Simulation summary

gas-phase reaction Pd(iPr-amd)2 + H2O → Pd(OH)(iPr-amd) + HiPr-amd, iPr-amd: N,N'-diisopropylacetamidinato
functional: ωB97M-V//PBE0-D3(BJ)
remark: not checked against measurements; the saddle lies below the separated products; the barrier from the reactants' complex may be much higher
enthalpy of activation at 298 K (one step, relative to separated reactants): 27.3 kJ mol⁻¹
ΔG‡ (298 K, 1 bar), one step, relative to separated reactants: 74 kJ mol⁻¹
ΔG‡ (500 K, 1 bar), one step, relative to separated reactants: 105 kJ mol⁻¹
ΔG‡ (700 K, 1 bar), one step, relative to separated reactants: 136 kJ mol⁻¹

HCl-covered rutile TiO2(110) (5.2 HCl/nm², initially bare), surface area of 1.15 nm² per cell
functional: r²SCAN+rVV10
remark: a rebuilt layer, which a real surface needn't reach; from a provisional projection; sensitive to the slab's thickness
mean ICOHP in the starting surface of the titanium–oxygen back bonds that remain intact, surface Ti subsequently bonded to 1 added Cl: -4.24 eV
mean ICOHP of the intact Ti–O back bonds after modification, for surface Ti bonded to 1 added Cl: -4.27 eV

pristine W(110), reaction SiH3(nBu) → SiH2(nBu)* + H* (SiH3(nBu) = butylsilane), 1.13 nm² supercell, gas pressure 10 Pa
functional: transition-state theory on optB88-vdW//r²SCAN+rVV10
remark: r2SCAN+rVV10 missed its lab check on sticking probabilities; an upper limit; no saddle was found
log10 of the site-normalized net reaction rate in s⁻¹ at 150 °C, with competing channels neglected: 4.4
log10 of the site-normalized net reaction rate in s⁻¹ at 250 °C, with competing channels neglected: 4.4
log10 of the site-normalized net reaction rate in s⁻¹ at 350 °C, with competing channels neglected: 4.4
log10 of the site-normalized net reaction rate in s⁻¹ at 450 °C, with competing channels neglected: 4.3

reaction [Zr(HPO4)(OH)2(H2O)3](aq) ⇌ [Zr(HPO4)(OH)3(H2O)2]⁻(aq) + H⁺(aq), ligand, in any protonation state: phosphate
functional: DLPNO-CCSD(T)/CBS//B3LYP-D4 plus ωB97M-V/SMD solvation with no outer waters and a literature proton hydration energy
remark: the same calculation in ωB97M-V/SMD missed its lab check; the method's mean absolute error on like measurements is 4.4 log units
−log₁₀ Ka (T = 25 °C): 5.2

amorphous SiO2, one H2 molecule, at one cell's lowest site, centred 3.06 Å from the nearest atom of the undisturbed glass, closest contact H to O 2.78 Å
functional: PBE0-D3(BJ) on r²SCAN+rVV10 geometries
remark: not checked against measurements; a learned potential made the glass
incorporation energy E_inc (free-gas reference, negative means bound): -0.16 eV

wurtzite Ga0.75Sc0.25N with B on 4.17% of the cation sites, stress-free, one quasi-random Ga34Sc12B2N48 cell, uniform polarization reversal through the layered hexagonal structure
functional: r²SCAN+rVV10
transition-state cell volume normalized per cation site: 22.89 Å³
c/a at the transition state: 1.391
calculated energy gap (at the transition state): 2.01 eV

SiO2 on Si0.75Ge0.25(001) biaxially strained to the Si lattice constant, Si atom (bonded to 3 O at 1.58 to 1.59 Å and 1 F at 1.67 Å; bonded to the added F; 3.5 Å into the amorphous SiO2 from the interface) at an O vacancy with added F (charge +1; 1.8 Å into the amorphous SiO2 from the interface) in a stack
functional: r²SCAN ΔSCF on HSE06 geometries
remark: atoms' shifts narrowly missed their lab check; one small model of the interface; the alloy is an ordered stand-in; the frozen core made Si's shifts 12% too large in test molecules
EB(Si 2p, with defect) − EB(Si 2p, same atom without defect): 1.59 eV

Ge–O bond cleavage in Ge(OH)3-OSiH3 (a cluster model of SiGe oxide) by HF in aqueous solution, 1 M etchant, 3 more waters treated explicitly, associative channel
functional: r²SCAN-D4/SMD//B3LYP-D4
remark: this method missed its lab check; in ωB97M-V/SMD it lies below a neighboring minimum, so is no barrier from that side
Gibbs free energy of the second transition state (H transfer) relative to the separated reactants at 25 °C: 9.6 kJ mol⁻¹

non-crystalline Si3N4 with 4.3 surface NH2 and 4.3 surface NH per square nanometer, reaction SiH2I2 → SiH2I* + I*, A = 1.16 nm² per cell
functional: r²SCAN+rVV10
remark: one patch of a glass that a learned potential made; the slab has a lower form
Si-N distance at the transition state (a bond that the reaction forms, shorter of two): 2.37 Å
Si-N distance at the transition state (a bond that the reaction forms, longer of two): 2.88 Å
dTS(Si–I) of the bond cleaved in the reaction: 2.56 Å
lower bound on the imaginary frequency along the reaction coordinate at the transition state: 59 cm^-1

amorphous InGaZnO4 quenched at 3 K/ps, O atom (bonded to 1 Ga and 3 Zn; 3.93 Å from the defect) at interstitial H (charge +1; as a hydroxyl; nearest metals Zn at 2.4 Å, In at 2.6 Å, In at 2.7 Å, Zn at 2.9 Å and Zn at 3.0 Å)
functional: HSE06 on r²SCAN geometries
remark: such values missed their lab check; a learned potential made the glass
¹⁷O quadrupole coupling constant (C_Q): 1.97 MHz

bond scission of adsorbed CHCHCHCHCHO that gives CHCHCHCCHO* and H* on copper (111)
functional: harmonic transition-state theory on optB88-vdW//rev-vdW-DF2
remark: the same calculation in rev-vdW-DF2 missed its lab check on barriers
log₁₀ of the forward rate constant kf (s⁻¹) at 200 °C: 2.5
log₁₀ of the forward rate constant kf (s⁻¹) at 300 °C: 4.4
log₁₀ of the forward rate constant kf (s⁻¹) at 400 °C: 5.7
base-10 logarithm of the per-site reverse rate constant in s⁻¹ at 300 °C and unit coverages: 7.7

3C-SiC (space group F-43m), vacancy of Si, net spin 1 μB at charge +1 and 0 μB at charge 0
functional: HSE
remark: the same atoms are lower as another defect; may be a broken-symmetry spin state; the spin is unsure; such barriers missed their lab check, and real ones can be far lower
height of the crossing point above the initial-state minimum in the configuration coordinate diagram, hole capture at q = 0: 0.02 eV
hole capture barrier from Marcus theory (initial charge state 0): 0.02 eV

corundum (Al2O3), magnesium incorporated on the aluminum sublattice neighboring an interstitial hydrogen atom (Mg_Al–H_i), charge +2, spin 1, about C1 symmetry, nucleus: Al with 6 O at 1.83 to 2.00 Å, 3.26 Å from the atom with the most spin
functional: DD-PBE0 on HSE06 geometries
²⁷Al CQ: -2.66 MHz
Voronoi spin population of the atom: -0.009 electrons

polar orthorhombic (Pca21) ZrO2 with La on 6.25% of the cation sites and compensating vacancies on 1.56% of the O sites, with the dopants filling adjacent cation planes in turn, normal to the polar phase's b axis, uniform P → −P switching, polar ↔ spacer layer conversion, unstressed Zr30La2O63 cell
functional: HSE06 on r²SCAN+rVV10 geometries
remark: not checked against measurements
activation barrier for ferroelectric switching: 42.3 meV per formula unit

bare Ru(0001), reaction Ru(tmm)(CO)3 → Ru(tmm)(CO)2* + CO* (Ru(tmm)(CO)3 = tricarbonyl(trimethylenemethane)ruthenium) at a full inhibitor layer of trimethylamine (bound by NMe3 → C3H8N* + ½ H2; 3.2 per nm²), less one molecule per cell,, 1.57 nm² cell
functional: optB88-vdW//r²SCAN+rVV10
remark: not checked against measurements; the inhibitors move aside, over an unknown barrier; the top may be a constrained point on the way into the layer
apparent barrier (transition state vs. separated reactants): -0.04 eV
transition-state energy difference between the inhibited and uninhibited surfaces (inhibited − uninhibited, each at its best site): 3.11 eV

surface reaction AlH(CH3)2I(ads) + TaI4(ads) → Al(CH3)2I(ads) + TaHI4(ads) on Al-terminated Al3Ta(110)
functional: r²SCAN+rVV10//rev-vdW-DF2
remark: this method puts whole depositions too far uphill
reaction energy for separately adsorbed reactants and products: -0.31 eV

GaP, arsenic incorporated on the gallium sublattice (As_Ga), charge state q = 0
functional: r²SCAN
As off-centering distance d_off: 0.00 Å

monoclinic HfO2, aluminum incorporated on the hafnium sublattice (Al_Hf), in the q = +1 charge state
functional: GGA-PBEsol
remark: rough, as a distortion around the defect is nearly unstable
bond-stretching force constant k between Al and its nearest O neighbor: 10.1 eV/Å²
bond-stretching force constant between aluminum and its 2nd closest oxygen atom: 6.6 eV/Å²
spring constant for stretching between aluminum and the 3rd closest oxygen atom: 6.8 eV/Å²
bond-stretching force constant k between Al and its 4th closest O atom: 3.6 eV/Å²
bond-stretching force constant k between Al and its 5th closest O atom: 0.7 eV/Å²
bond-stretching force constant k between Al and its 6th closest O atom: -3.3 eV/Å²

beta-Ga2O3, carbon incorporated on the oxygen sublattice neighboring an interstitial hydrogen atom (C_O–H_i), charge 0, spin 1/2, on the O site with 3 Ga at a mean 1.91 Å, about Cs symmetry, nucleus: O with 3 Ga at 1.83 to 1.97 Å, 3.03 Å from the atom with the most spin, mean of 2 alike
functional: DD-PBE0 on HSE06 geometries
remark: this charge is never the stable one
Fermi contact hyperfine coupling a_iso of ¹⁷O: -20.3 MHz
anisotropic ¹⁷O hyperfine coupling constant b (A∥ = a + 2b): -7.26 MHz
¹⁷O quadrupole coupling constant: 5.50 MHz
Voronoi spin population of the atom: 0.044 electrons

Al(CH3CH(CH2)CH3)3Cl adsorbed on the Al-terminated γ-TiAl(110) surface
functional: rev-vdW-DF2
Bader charge on the adsorbate (net): -0.99 e
work function change upon adsorption at one adsorbate per 1.83 nm²: 0.24 eV
highest unscaled harmonic adsorbate frequency ω_max: 3007 cm^-1

isolated Ge⁰–Zr⁰ atom pair, lowest state found, head-on (180° c.m. scattering), c.m. energies
functional: scalar-relativistic PBE0
remark: not checked against measurements
distance of closest approach at 1000 eV: 0.615 Å
distance of closest approach at 3000 eV: 0.4353 Å

MeSO3H adsorbed on TiN(111), with a full layer of O in the places of the next N, and H on one O in three, coverage 1.08 per nm², reacted: split into CH3SO3 (unbound) and H (on O), 1 O-H bond opened
functional: rev-vdW-DF2
remark: not checked against measurements; an idealized termination; other products may be lower
reactive chemisorption energy, gas-phase reference (negative = exothermic): -1.08 eV

CO2 on Si0.5Ge0.5(100)-(2×1):Cl, one Cl on every dimer atom, adsorbed without dissociation, 0.82/nm²
functional: r²SCAN+rVV10
remark: one random arrangement of the alloy
E_def(surface): 0.00 eV
E(adsorbate in adsorbed geometry) − E(relaxed free adsorbate): 0.00 eV
interaction energy (E_int) of the distorted fragments, adsorbate and surface: -0.15 eV
nonlocal correlation contribution to the adsorption energy (dispersion): -0.09 eV
ZPE change on adsorption: 0.01 eV
highest harmonic ν̃ of the adsorbate: 2407 cm^-1

N_2O≡Si dangling bond near the Si(001)/Si4O5N2 interface, 1.9 Å into the amorphous Si4O5N2 from interface 1, total charge +1, reaction: Si-H + H on an anion → bare Si + H2
functional: r²SCAN + harmonic transition-state theory
remark: one path at one site in one model; the bonds that change differ from those named; the reactants have a lower arrangement; only H's modes are counted; no tunnelling; not checked against measurements
hydrogen-to-deuterium isotope effect on the forward reaction rate at 125 °C: 5.6
hydrogen-to-deuterium isotope effect on the forward reaction rate at 400 °C: 2.9

single Nb atom on freestanding pristine monolayer 1H-MoTe2
functional: r²SCAN+rVV10
remark: not checked against measurements; the top is a crossing of two electronic states; assumes that the spin changes freely
through-sheet diffusion barrier from the deepest site: 3.84 eV

gaseous CoCp(C2H4)2, name: (cyclopentadienyl)bis(ethylene)cobalt
functional: ωB97M-V without VV10//ωB97X-D3(BJ)
remark: not checked against measurements
mean static electronic polarizability ⟨α⟩: 19.0 Å³

polar orthorhombic (Pca21) HfO2 with Sr on 6.25% of the cation sites and compensating vacancies on 3.12% of the O sites, (111) film at +2% biaxial strain, one quasi-random Hf30Sr2O62 cell, single domain, axis 1 the long one and 3 along the polarization as counted from fluorite
functional: r²SCAN+rVV10
remark: the polar phase is strongly distorted
e33 (clamped-ion): 0.42 C/m²
internal-strain term of e33: -1.47 C/m²
clamped-ion elastic constant C33: 435 GPa

diamond cubic Si (space group Fd-3m), Al on Si's site next to Zn on Si's site, charge 0, spin 1/2, about Cs symmetry, nucleus: Zn with 3 Si at 2.32 to 2.39 Å and 1 Al at 2.88 Å, part of the defect, 2.39 Å from the atom with the most spin
functional: r²SCAN on HSE06 geometries
remark: the cell is far too small for this state; the isotropic part lacks core polarization
isotropic hyperfine coupling constant of ⁶⁷Zn: -9.20 MHz
axial component (A∥ − A_iso)/2 of the ⁶⁷Zn hyperfine tensor: 6.57 MHz

gas-phase reaction NH2F → NHF + H
functional: ωB97M(2)//PBE0-D3(BJ)
remark: not checked against measurements
enthalpy of bond dissociation at 298 K: 377.1 kJ mol⁻¹

reaction Sc(CH3NCH2)(N(CH3)2)* → Sc(N(CH3)2)* + CH3NCH2* on Al/Sc-terminated Al3Sc(111)
functional: harmonic transition-state theory on RPBE//rev-vdW-DF2
log₁₀ of the forward rate constant kf (s⁻¹) at 200 °C: 1.6
log₁₀ of the forward rate constant kf (s⁻¹) at 300 °C: 3.6
log₁₀ of the forward rate constant kf (s⁻¹) at 400 °C: 4.9
base-10 logarithm of the per-site reverse rate constant in s⁻¹ at 300 °C and unit coverages: 6.1

gas-phase reaction Al(EtCp)I2 → AlI2 + EtCp
functional: a collision-limit estimate on CCSD(T)//PBE0-D3(BJ) with Lindemann falloff
remark: not checked against measurements
common logarithm of an upper bound to k in s⁻¹ at 300 °C, N2 bath gas at 100 Pa: -9.3

reaction SiHCl3(a) → SiHCl2(a) + Cl(a) on IrSi(011), Si termination, b < a < c axis convention
functional: harmonic transition-state theory on RPBE//rev-vdW-DF2
remark: the path may rise further; only an estimate, as no saddle converged
base-10 logarithm of the per-site reverse rate constant in s⁻¹ at 300 °C and unit coverages: -2.0
log10 of the reactive sticking coefficient at 300 °C: -7.8